Computed values

RPBE at r2SCAN's lattice predicts that a silicon–tellurium defect pair (Si_Sb–Te_Sb) in zinc-blende gallium antimonide (F-43m, No. 216) (defect charge 0, Cs point symmetry) has an average Si–Ga bond length (4 bonds of the defect Si, 64-site supercell, single k-point) of 2.423 Å.